## bare Ru(0001), ordered monolayer of the thiol C2H6S (R-SH → RS* + ½ H2, R = ethyl)
optB88-vdW on rev-vdW-DF2 geometries results
remark: this kind of calculation missed its lab check
packing density with the lowest energy per molecule (out of 3.97, 4.54 and 5.29): 4.54 molecules/nm²

## bare monoclinic HfO2(001), ordered monolayer of the thiol C11H24OS (R-SH → RS* + H*, R = 11-hydroxyundecyl, H* on a surface anion)
rev-vdW-DF2 results
remark: this kind of calculation missed its lab check; at one density or more, includes a rearrangement of the surface
packing density with the lowest energy per molecule (out of 2.53 and 3.79): 3.79 molecules/nm²

## clean Co(0001) single-crystal surface, ordered monolayer of the amine C6H7N (R-NH2 → RNH2*, R = phenyl)
optB88-vdW on rev-vdW-DF2 geometries results
remark: this kind of calculation missed its lab check
packing density with the lowest energy per molecule (out of 3.17, 3.81 and 4.76): 3.17 molecules/nm²

## bare (111)-oriented Cu$_2$O surface, ordered monolayer of the carboxylic acid C12H24O2 (R-COOH → RCOO* + H*, R = undecyl, H* on a surface anion)
r²SCAN+rVV10 on rev-vdW-DF2 geometries results
remark: this kind of calculation missed its lab check; a non-stoichiometric surface may be more stable; at one density or more, not every molecule is bonded to the surface; at one density or more, protons moved, so the layer isn't quite the equation's product; at one density or more, includes a rearrangement of the surface
packing density with the lowest energy per molecule (out of 3.23 and 4.84): 3.23 molecules/nm²

## clean Cu(111) single-crystal surface, ordered monolayer of the thiol C6H6S (R-SH → RS* + ½ H2, R = phenyl)
rev-vdW-DF2 results
remark: this kind of calculation missed its lab check; without the metal adatoms that real thiolates bind
packing density with the lowest energy per molecule (out of 3.64, 4.55 and 5.21): 3.64 molecules/nm²

## bare Ag(111), ordered monolayer of the phosphonic acid C10H6F17O3P (R-PO(OH)2 → RPO3H* + ½ H2, R = 1H,1H,2H,2H-perfluorodecyl)
rev-vdW-DF2 results
remark: this kind of calculation missed its lab check
packing density with the lowest energy per molecule (out of 2.32, 2.78 and 3.47): 3.47 molecules/nm²

## (0001) face of beta-Si$_3$N$_4$ covered with 6.0 OH and 6.0 NH per nm², ordered monolayer of the silanetriol C6H8O3Si (O-H* + R-Si(OH)3 → O-Si(OH)2R* + H2O, R = phenyl)
BEEF-vdW on rev-vdW-DF2 geometries results
remark: this kind of calculation missed its lab check; the silanes aren't cross-linked
packing density with the lowest energy per molecule (out of 2 and 4): 2.00 molecules/nm²

## clean W(110) single-crystal surface, ordered monolayer of the phosphonic acid C4H11O3P (R-PO(OH)2 → RPO3H* + ½ H2, R = butyl)
optB88-vdW on rev-vdW-DF2 geometries results
remark: this kind of calculation missed its lab check
packing density with the lowest energy per molecule (out of 3.54, 4.04 and 4.72): 4.72 molecules/nm²

## bare TiN(100), ordered monolayer of the phosphonic acid C12H11O3P (R-PO(OH)2 → RPO3H* + ½ H2, R = biphenyl-4-yl)
BEEF-vdW on rev-vdW-DF2 geometries results
remark: this kind of calculation missed its lab check
packing density with the lowest energy per molecule (out of 3.2, 3.74 and 4.48): 3.20 molecules/nm²

## clean Mo(110) single-crystal surface, ordered monolayer of the alkyne C10H18 (R-C≡CH → RCC* + ½ H2, R = octyl)
optB88-vdW on rev-vdW-DF2 geometries results
remark: this kind of calculation missed its lab check
packing density with the lowest energy per molecule (out of 3.58, 4.09 and 4.77): 3.58 molecules/nm²

## clean Rh(111) single-crystal surface, ordered monolayer of the thiol C8H18S (R-SH → RS* + ½ H2, R = octyl)
r²SCAN+rVV10 on rev-vdW-DF2 geometries results
remark: this kind of calculation missed its lab check
packing density with the lowest energy per molecule (out of 4.02, 4.6 and 5.36): 4.02 molecules/nm²

## bare (10$\bar{1}$0)-oriented GaN surface, ordered monolayer of the thiol C8H18S (R-SH → RS* + H*, R = octyl, H* on a surface anion)
optB88-vdW on rev-vdW-DF2 geometries results
remark: this kind of calculation missed its lab check
packing density with the lowest energy per molecule (out of 2.43, 3.04 and 4.06): 3.04 molecules/nm²

## bare (0001)-oriented α-Al$_2$O$_3$ substrate, ordered monolayer of the carboxylic acid C5H10O2 (R-COOH → RCOO* + H*, R = butyl, H* on a surface anion)
BEEF-vdW on rev-vdW-DF2 geometries results
remark: this kind of calculation missed its lab check; at one density or more, a surface atom has sunk, which raises the work function, and another form may be as low
packing density with the lowest energy per molecule (out of 2.56, 3.41 and 5.11): 2.56 molecules/nm²

## bare ($\bar{1}$11) surface of the monoclinic polymorph of ZrO$_2$, ordered monolayer of the thiol C10H5F17S (R-SH → RS* + H*, R = 1H,1H,2H,2H-perfluorodecyl, H* on a surface anion)
rev-vdW-DF2 results
remark: this kind of calculation missed its lab check; at one density or more, protons moved, so the layer isn't quite the equation's product
packing density with the lowest energy per molecule (out of 2.25 and 3.38): 2.25 molecules/nm²

## α-cristobalite SiO$_2$(101) slab with a single-silanol surface coverage of 4.9 per nm², ordered monolayer of the silanetriol C11H27NO3Si (O-H* + R-Si(OH)3 → O-Si(OH)2R* + H2O, R = 11-aminoundecyl)
optB88-vdW on rev-vdW-DF2 geometries results
remark: this kind of calculation missed its lab check; the silanes aren't cross-linked
packing density with the lowest energy per molecule (out of 2.45 and 4.9): 2.45 molecules/nm²

## clean Au(111) single-crystal surface, ordered monolayer of the phosphonic acid C8H19O3P (R-PO(OH)2 → RPO3* + H2, R = octyl)
r²SCAN+rVV10 on rev-vdW-DF2 geometries results
remark: this kind of calculation missed its lab check; without the herringbone reconstruction
packing density with the lowest energy per molecule (out of 3.43, 3.92 and 4.58): 3.92 molecules/nm²

## bare monoclinic WO3(001), ordered monolayer of the phosphonic acid C4H11O3P (R-PO(OH)2 → RPO3H* + H*, R = butyl, H* on a surface anion)
BEEF-vdW on rev-vdW-DF2 geometries results
remark: this kind of calculation missed its lab check; at one density or more, protons moved, so the layer isn't quite the equation's product
packing density with the lowest energy per molecule (out of 1.84 and 3.69): 1.84 molecules/nm²

## H:Si(100)-(2×1) with one Si–H bond per dimer atom, ordered monolayer of the alkyne C12H5F17 (Si-H* + R-C≡CH → Si-CH=CHR*, R = 1H,1H,2H,2H-perfluorodecyl)
rev-vdW-DF2 results
remark: this kind of calculation missed its lab check
packing density with the lowest energy per molecule (out of 2.26 and 3.38): 2.26 molecules/nm²

## bare rutile SnO2(110), ordered monolayer of the phosphonic acid C18H39O3P (R-PO(OH)2 → RPO3H* + H*, R = octadecyl, H* on a surface anion)
rev-vdW-DF2 results
remark: this kind of calculation missed its lab check; sensitive to the slab's thickness; at one density or more, not every molecule is bonded to the surface; at one density or more, protons moved, so the layer isn't quite the equation's product; at one density or more, a proton has passed between the heads, so the equation gives their average form
packing density with the lowest energy per molecule (out of 2.33, 3.11 and 4.66): 2.33 molecules/nm²

## bare Pt(111), ordered monolayer of the thiol C12H26S (R-SH → RS* + ½ H2, R = dodecyl)
rev-vdW-DF2 results
remark: this kind of calculation missed its lab check
packing density with the lowest energy per molecule (out of 3.75, 4.28 and 5): 3.75 molecules/nm²

## bare rutile TiO2(110), ordered monolayer of the thiol C8H18S (R-SH → RS* + H*, R = octyl, H* on a surface anion)
r²SCAN+rVV10 on rev-vdW-DF2 geometries results
remark: this kind of calculation missed its lab check; sensitive to the slab's thickness; at one density or more, not every molecule is bonded to the surface; at one density or more, protons moved, so the layer isn't quite the equation's product
packing density with the lowest energy per molecule (out of 2.61, 3.49 and 5.23): 2.61 molecules/nm²